At the LAK on r2SCAN geometries level, an O atom (bonded to 2 In and 1 Ga; 2.88 Å from the defect) at interstitial H (charge -1; as a hydroxyl; nearest metals Ga at 2.5 Å, In at 2.8 Å, Zn at 3.1 Å, Ga at 3.2 Å and Zn at 5.4 Å) in InGaZnO4 in a low-density amorphous state at 5.24 g/cm³ (remark: such values missed their lab check; a learned potential made the glass; it may ionize in a larger cell; metals trap two of the electrons, and in HSE06 such forms are almost never as stable as charge +1; includes a lasting rearrangement of the glass) shows a NQCC C_Q for ¹⁷O of 3.69 MHz. At the LAK on r2SCAN geometries level, an O atom (bonded to 4 In at 2.14 to 2.28 Å) in amorphous In-Ga mixed oxide with a molar In-to-Ga ratio of 3:1 (undefected host, quenched structure no. 3) (remark: such values missed their lab check; a learned potential made the glass; the sign means little, as η is near 1) shows a NQCC C_Q for ¹⁷O of 1.45 MHz. At the HSE06 on r2SCAN geometries level, an O atom (bonded to 1 In and 3 Zn; 3.47 Å from the defect) at an O vacancy (charge 0; the missing O was bonded to 1 In and 3 Zn; nearest metals Zn at 1.7 Å, In at 1.9 Å, Zn at 2.1 Å, Zn at 2.4 Å and Zn at 3.2 Å) in amorphous In-Zn mixed oxide with a molar In-to-Zn ratio of 1:3 (remark: such values missed their lab check; a learned potential made the glass; it may ionize in a larger cell) shows a NQCC C_Q for ¹⁷O of -2.81 MHz. At the HSE06 on r2SCAN geometries level, an O atom (bonded to 4 Zn; 3.67 Å from the defect) at interstitial H (charge -1; as a hydroxyl; nearest metals Zn at 2.4 Å, Ga at 2.5 Å, Zn at 2.5 Å, Zn at 2.5 Å and Ga at 3.0 Å) in amorphous Ga-Zn mixed oxide with a molar Ga-to-Zn ratio of 1:2 (remark: such values missed their lab check; a learned potential made the glass; metals trap two of the electrons, and in HSE06 such forms are almost never as stable as charge +1; the sign means little, as η is near 1) shows a NQCC C_Q for ¹⁷O of 2.55 MHz. At the HSE06 on r2SCAN geometries level, an O atom (neighbours Ga at 1.84 Å (which has 4 O), Ga at 1.84 Å (4 O), Zn at 2.21 Å (4 O); 2.7 Å from the defect) at an O vacancy holding one H (charge +1; as H on metal; the missing O was bonded to 1 In and 2 Ga; nearest metals Ga at 2.0 Å, In at 2.0 Å, Ga at 2.4 Å, Ga at 3.5 Å and Zn at 3.5 Å) in amorphous oxide with a metal composition of In:Ga:Zn = 2:3:1 (remark: such values missed their lab check; a learned potential made the glass) shows a NQCC C_Q for ¹⁷O of 4.97 MHz and a quadrupolar asymmetry parameter η_Q of 0.58. At the LAK on r2SCAN geometries level, an O atom (bonded to 2 In and 1 Zn; 3.79 Å from the defect) at interstitial H (charge -1; as H on metal; nearest metals Zn at 1.8 Å, In at 1.9 Å, Zn at 2.4 Å, In at 3.3 Å and Zn at 3.4 Å) in amorphous oxide with a metal composition of In:Ga:Zn = 2:1:2 (remark: such values missed their lab check; a learned potential made the glass; usually not the lowest form at this charge) shows a NQCC C_Q for ¹⁷O of -2.86 MHz. At the LAK on r2SCAN geometries level, an O atom (bonded to 2 Ga and 1 Zn; 3.24 Å from the defect) at an O vacancy (charge +2; the missing O was bonded to 2 In and 1 Ga; nearest metals Ga at 2.4 Å, In at 2.6 Å, Ga at 3.2 Å, In at 3.3 Å and Zn at 3.4 Å) in amorphous In-Ga-Zn oxide (In:Ga:Zn = 3:1:2) (remark: such values missed their lab check; a learned potential made the glass) shows a NQCC C_Q for ¹⁷O of 5.38 MHz. According to HSE06 on r2SCAN geometries, an O atom (bonded to 1 In and 2 Ga; 3.21 Å from the defect) at an O vacancy (charge +2; the missing O was bonded to 1 In and 2 Ga; nearest metals Ga at 1.8 Å, Ga at 2.2 Å, In at 2.7 Å, Ga at 3.5 Å and Ga at 3.5 Å) in amorphous In-Ga mixed oxide with a molar In-to-Ga ratio of 1:2 (remark: such values missed their lab check; a learned potential made the glass; includes a lasting rearrangement of the glass) has a NQCC C_Q for ¹⁷O of 6.52 MHz. According to r2SCAN meta-GGA, an O atom (bonded to 1 In and 2 Ga; 2.65 Å from the defect) at interstitial H (charge +1; as a hydroxyl; nearest metals Ga at 2.5 Å, In at 2.7 Å, Zn at 2.7 Å, In at 2.9 Å and Ga at 2.9 Å) in amorphous oxide with a metal composition of In:Ga:Zn = 1:2:1 (remark: such values missed their lab check; a learned potential made the glass) has a NQCC C_Q for ¹⁷O of 4.84 MHz and a quadrupolar asymmetry parameter η_Q of 0.24. According to HSE06 on r2SCAN geometries, an O atom (bonded to 1 In, 1 Ga and 1 Zn at 1.81 to 2.22 Å) in amorphous oxide with a metal composition of In:Ga:Zn = 1:1:2 (undefected host, quenched structure no. 1) (remark: such values missed their lab check; a learned potential made the glass) has a NQCC C_Q for ¹⁷O of 4.70 MHz. According to r2SCAN with semicore states, an O atom (bonded to 3 In and 1 Zn at 2.01 to 2.50 Å) in amorphous In-Zn oxide (In:Zn = 2:1) (defect-free, quenched sample 1) (remark: such values missed their lab check; a learned potential made the glass) has a NQCC C_Q for ¹⁷O of 2.70 MHz. According to r2SCAN meta-GGA, an O atom (bonded to 2 In and 2 Zn; 3.15 Å from the defect) at an O vacancy (charge +2; the missing O was bonded to 3 In and 1 Zn; nearest metals In at 2.4 Å, In at 2.4 Å, In at 2.5 Å, Zn at 2.5 Å and Zn at 3.2 Å) in amorphous In-Ga-Zn oxide (In:Ga:Zn = 4:1:1) (remark: such values missed their lab check; a learned potential made the glass; the sign means little, as η is near 1) has a NQCC C_Q for ¹⁷O of 2.97 MHz and a quadrupolar asymmetry parameter η_Q of 0.99.